| Compound | Space group | System | Method | Remark | Result |
|---|---|---|---|---|---|
| SiHCl3 adsorbed on bare θ-TaN(0001), ending in Ta | - | coverage 1.12 per nm², intact | r²SCAN+rVV10 | the surface is metastable, as it has a lower form; at best metastable, as a reacted form is lower in r2SCAN+rVV10 | shortest bond from adsorbate Cl to surface Ta 2.74 Å; largest change in Si-Cl bond length on adsorption 0.019 Å; largest change in Si-H bond length on adsorption 0.006 Å |
| interstitial O2 in a-InGaZnO with In:Ga:Zn = 4:2:3 | - | at a site beside a void where it rests at charge -1 as a superoxide ion, with O bonded to Zn at 2.10 Å, Zn at 2.17 Å, and O bonded to Zn at 2.05 Å, Zn at 2.48 Å, Fermi level at the conduction band minimum, against O2 gas | DD-PBE0 | a learned potential made the glass; not checked against measurements, and a related check on crystals missed; without dispersion; one site in one model; includes a lasting rearrangement of the glass | formation energy (charge -1) 0.34 eV |
| Ti | P63/mmc | B trapped at a vacancy | PBEsol on rescaled r²SCAN geometries | not checked against measurements | log10 of the vacancies per host atom needed to trap half of the B (100 °C) -19.6; log10 of the vacancies per host atom needed to trap half of the B (400 °C) -11.4; log10 of the vacancies per host atom needed to trap half of the B (800 °C) -7.6 |
| Cl-terminated Si(001)-(2×1) with one subsurface Ge atom directly below the reaction site | - | reaction SiH4(g) + Cl* → H* + SiH3Cl(g) (exchange with a surface group; the two bonds swap partners) at a surface Si atom, in-plane supercell area 2.36 nm² | r²SCAN+rVV10 | not checked against measurements; includes a rearrangement after desorption | overall barrier (largest rise from any state to a later one, desorption included) 1.58 eV |
| Zn_i in a-SiCN:H ([H] = 39 at.%) | - | charge state q = 0, lowest-energy site per supercell, averaged over supercells | DFT (r2SCAN) | the glass is a bond-switching model | Bader charge of Zn 0.81 e; net spin moment 0 μB |
| gas-phase electron-impact dissociative ionization e + ZrHCl → ZrCl⁺ + H + 2e | - | - | CCSD(T)//ωB97X-D3(BJ) | not checked against measurements | thermochemical threshold energy at 0 K 9.65 eV |
| gas-phase addition pathway from MoO2Cl2 + BH3 to MoH(O)(BH2O)Cl2 | - | - | ωB97M-V//ωB97X-D3(BJ) | not checked against measurements | reaction enthalpy at 298 K -85.2 kJ/mol; Gibbs energy of reaction at 100 °C and 1 bar -36.4 kJ/mol; Gibbs energy of reaction at 200 °C and 1 bar -22.8 kJ/mol; Gibbs energy of reaction at 300 °C and 1 bar -9.3 kJ/mol; Gibbs energy of reaction at 400 °C and 1 bar 4.1 kJ/mol |
| H3PO4-induced Ti–N bond rupture in the oxidized titanium nitride surface model Ti(OH)3-NH2 under aqueous conditions | - | with 3 extra explicit water molecules and 1 M etchant, route where the new group first attaches to the metal | ωB97M-V/SMD//B3LYP-D4 | this method missed its lab check; the change with temperature is unreliable; the metal has fewer neighbors than in many solids, so may react far more easily than its film; the metal may hold too few waters; ωB97M-V's barriers on metals are below measured ones | Gibbs energy barrier at 80 °C (largest rise from the reactants or any minimum reached first) 37.5 kJ/mol; log10 of the Eyring rate per bond in s⁻¹ (80 °C, 1 mol/L of etchant) 7.3; Gibbs energy barrier at 160 °C (largest rise from the reactants or any minimum reached first) 35.7 kJ/mol; log10 of the Eyring rate per bond in s⁻¹ (160 °C, 1 mol/L of etchant) 8.6 |